{"compound": "InGaZnO₄ in the amorphous phase", "system": "In atom (neighbours O at 2.03, 2.08, 2.11 and 2.21 Å; nearest metal Ga at 2.95 Å; 2.33 Å from the defect) at an O vacancy (charge +1; the missing O was bonded to 1 In and 2 Ga; nearest metals Ga at 2.2 Å, In at 2.3 Å, Ga at 2.9 Å, In at 2.9 Å and Zn at 3.6 Å)", "method": "HSE06 on r2SCAN geometries", "remark": "not checked against measurements; a learned potential made the glass; this method's Ga and In couplings were 30 to 70% too small in two measured radicals; the isotropic part lacks core polarization; this form is never the stable one in HSE06", "isotropic part of the ¹¹⁵In hyperfine tensor [MHz]": 1878, "smallest-magnitude eigenvalue of the In-115 hyperfine matrix [MHz]": 1804, "middle eigenvalue of the In-115 hyperfine matrix (ordered by magnitude) [MHz]": 1816, "¹¹⁵In hyperfine interaction along the principal axis of strongest coupling [MHz]": 2012}
{"compound": "amorphous In-Ga-Zn oxide (In:Ga:Zn = 3:1:2)", "system": "In atom (neighbours O at 2.12, 2.12, 2.12, 2.22, 2.22 and 2.33 Å; nearest metal Ga at 3.03 Å; 4.39 Å from the defect) at an O vacancy (charge +1; the missing O was bonded to 2 In, 1 Ga and 1 Zn; nearest metals Ga at 1.8 Å, In at 2.2 Å, In at 2.6 Å, Zn at 2.7 Å and Ga at 3.7 Å)", "method": "r2SCAN", "remark": "not checked against measurements; a learned potential made the glass; it may ionize in a larger cell; this method's Ga and In couplings were 30 to 70% too small in two measured radicals; the isotropic part lacks core polarization; this form is never the stable one in HSE06", "isotropic part of the ¹¹⁵In hyperfine tensor [MHz]": 144, "smallest-magnitude eigenvalue of the In-115 hyperfine matrix [MHz]": 143, "middle eigenvalue of the In-115 hyperfine matrix (ordered by magnitude) [MHz]": 143, "¹¹⁵In hyperfine interaction along the principal axis of strongest coupling [MHz]": 147}